r2SCAN with HSE06 band edges run on LiTa3O8 in C2/c, F on O's site, site 8f at 0.15 0.05 0.06 (remark: further charges may be stable) finished: ZPL energy for hole capture by the 0 charge state = 4.61 eV, structural relaxation energy after a defect of charge 0 captures a hole = 1.07 eV, average vibrational quantum for hole capture by a center of charge 0 = 72 meV, lower limit of the Huang-Rhys parameter for hole capture at q = 0 = 14.8, ΔEb (classical, nonradiative hole capture, q = 0) = 2.95 eV, luminescence band maximum for radiative capture of a hole by the defect with charge 0 = 3.55 eV
DFT-r2SCAN run on tetragonal La4310 finished: E_f = -2.68 eV atom⁻¹